| compound | case | functional | remark | ΔE$_{B}$(Si 2p) relative to the same atom in the defect-free system [eV] |
|---|---|---|---|---|
| SiO2 on Si(001) under 1.5% biaxial compression | Si atom (bonded to 4 O at 1.61 to 1.62 Å; bonded to the added O; 4.7 Å into the amorphous SiO2 from the interface) at interstitial O (charge -1; spin moment 1 μB; 4.1 Å into the amorphous SiO2 from the interface) in a stack | r²SCAN ΔSCF on HSE06 geometries | atoms' shifts narrowly missed their lab check; one small model of the interface; the mean of any spin-split line; includes a wider rearrangement of the stack; atoms move off their sites; a lower structure may be missing; the frozen core made Si's shifts 12% too large in test molecules; not converged with the cell's size | -0.41 |